1. AlSb (aluminium antimonide) (F4̄3m, no. 216), Al knock-on, 4 Sb nearest neighbours, 144-atom supercell at 0 K, initial velocity ~3° from [110] and 38° from the vector to one of those neighbours, aimed to pass 0.2 Å from the Al atom 4.4 Å ahead: r2SCAN molecular dynamics maximum kinetic energy of any atom other than the PKA at a recoil energy of 17.2 eV 3.6 eV, maximum kinetic energy of any atom other than the PKA at a recoil energy of 20.6 eV 4.1 eV, maximum kinetic energy of any atom other than the PKA at a recoil energy of 22.6 eV 4.1 eV, maximum kinetic energy of any atom other than the PKA at a recoil energy of 24.8 eV 4.2 eV